Computed values

SiC [P63mc, no. 186], C-site vacancy at the core of an a-type threading edge dislocation, 4H crystal, dislocation running along [0001], b = 1/3⟨11-20⟩, plane of glide (1-100), energetically preferred core of those found, line coverage of one defect per 10.1 Å
functional: HSE06 on r2SCAN geometries
remark: the same calculation in r2SCAN missed its lab check in Si; may not be converged with the cell's size; a better reconstructed core would probably bind less
binding energy to the dislocation (positive = attractive) for a mid-gap Fermi level, charge state 0 at the core and +2 in the bulk: 5.16 eV
defect–dislocation binding energy for q = +2, positive for attraction: 3.49 eV
defect–dislocation binding energy for q = +1, positive for attraction: 4.70 eV
defect–dislocation binding energy for q = 0, positive for attraction: 5.35 eV

GaN [P63mc, no. 186], interstitial H at the ⟨a+c⟩ mixed TD, b = 1/3⟨11-23⟩, line direction [0001], slip plane (1-100), lowest-energy core found, one defect every 10.4 Å along the line
functional: DFT-r2SCAN
remark: this method missed its lab check in Si; may not be converged with the cell's size; the clean core glided as it trapped holes
binding energy to the dislocation (positive = attractive) at a Fermi level 0.5 eV above the VBM: 2.32 eV
binding energy to the dislocation (positive = attractive) at a Fermi level 1.99 eV above the VBM: 2.99 eV

Mo [Im-3m, no. 229], O interstitial at the 1/2⟨111⟩ 71° mixed dislocation, 1/2⟨111⟩(110) slip system, dislocation line along ⟨111⟩, one defect every 8.1 Å along the dislocation
functional: DFT-PBEsol
remark: the same calculation in r2SCAN missed its lab check in other metals
defect–dislocation binding energy, positive for attraction: 2.21 eV

Rh [Fm-3m, no. 225], substitutional Pt (Rh site) at the 1/2⟨110⟩ dislocation of 60° character, 1/2⟨110⟩(111) slip system, dislocation line along ⟨110⟩, one defect every 8.0 Å along the dislocation
functional: RPBE on PBEsol geometries
remark: the same calculation in r2SCAN missed its lab check in other metals
defect–dislocation binding energy, positive for attraction: 0.11 eV

Si [Fd-3m], Mg on Si's site at the 30° Shockley partial, Burgers vector 1/6⟨112⟩, line along ⟨110⟩, glide plane (111), core structure: glide set, with its core atoms paired along the line, one defect per 15.4 Å of line
functional: HSE06 on r2SCAN geometries
remark: the same calculation in r2SCAN missed its lab check
binding energy to the dislocation (positive = attractive) at a Fermi level 0.16 eV above the VBM: 1.08 eV
binding energy to the dislocation (positive = attractive) at a Fermi level 1.11 eV above the VBM: 0.77 eV

GaAs [F-43m, no. 216], Zn_Ga at the As core of the 30° Shockley partial dislocation, Burgers vector 1/6⟨112⟩, line along ⟨110⟩, glide plane (111), core structure: glide set, with its core atoms paired along the line, one defect per 16.0 Å of line
functional: HSE06 on r2SCAN geometries
remark: the same calculation in r2SCAN missed its lab check in Si; includes the potential of a charged line, which depends on the cell
binding energy to the dislocation (positive = attractive) at a Fermi level 0.12 eV above the VBM: 0.38 eV
binding energy to the dislocation (positive = attractive) at a Fermi level 0.93 eV above the VBM: 0.38 eV

Ru [P63/mmc], Y on Ru's site at the basal ⟨a⟩ edge dislocation, Burgers vector 1/3⟨11-20⟩, line along ⟨1-100⟩, glide plane (0001), one defect per 9.3 Å of line
functional: DFT-PBEsol
remark: the same calculation in r2SCAN missed its lab check in other metals
defect–dislocation binding energy, positive for attraction: 3.15 eV

Ge [Fd-3m], interstitial O at the 30° Shockley partial, Burgers vector 1/6⟨112⟩, line along ⟨110⟩, glide plane (111), core structure: glide set, with its core atoms paired along the line, one defect per 16.1 Å of line
functional: DFT-r2SCAN
remark: this method missed its lab check in Si
binding energy to the dislocation (positive = attractive) at a Fermi level 0.09 eV above the VBM: 0.81 eV
binding energy to the dislocation (positive = attractive) at a Fermi level 0.23 eV above the VBM: 0.81 eV

AlN [P63mc], N vacancy at the threading mixed (a+c) dislocation, Burgers vector 1/3⟨11-23⟩, line along [0001], glide plane (1-100), lowest core structure found, one defect per 10.0 Å of line
functional: DFT-r2SCAN
remark: this method missed its lab check in Si; may not be converged with the cell's size
binding energy to the dislocation (positive = attractive) at a Fermi level 0.9 eV above the VBM: 3.75 eV
binding energy to the dislocation (positive = attractive) at a Fermi level 3.58 eV above the VBM: 4.27 eV

Cu [Fm-3m], V on Cu's site at the 1/2⟨110⟩ edge dislocation, Burgers vector 1/2⟨110⟩, line along ⟨112⟩, glide plane (111), one defect per 8.7 Å of line
functional: r2SCAN on PBEsol geometries
remark: this method missed its lab check
defect–dislocation binding energy, positive for attraction: 0.16 eV

Ir [Fm-3m, no. 225], V_Ir at a 60° dislocation with Burgers vector 1/2⟨110⟩, 1/2⟨110⟩(111) slip system, dislocation line along ⟨110⟩, one defect every 8.1 Å along the dislocation
functional: r2SCAN on PBEsol geometries
remark: this method missed its lab check in other metals
defect–dislocation binding energy, positive for attraction: 0.96 eV

Al [Fm-3m], P on Al's site at the 1/2⟨110⟩ edge dislocation, Burgers vector 1/2⟨110⟩, line along ⟨112⟩, glide plane (111), one defect per 9.8 Å of line
functional: DFT-PBEsol
remark: the same calculation in r2SCAN missed its lab check
defect–dislocation binding energy, positive for attraction: 0.26 eV

W [Im-3m, no. 229], Y solute substituting for W at the screw dislocation with Burgers vector 1/2⟨111⟩, slip vector 1/2⟨111⟩, line sense along ⟨111⟩, one defect per 8.2 Å of dislocation length
functional: DFT-PBEsol
remark: the same calculation in r2SCAN missed its lab check
defect–dislocation binding energy, positive for attraction: 0.46 eV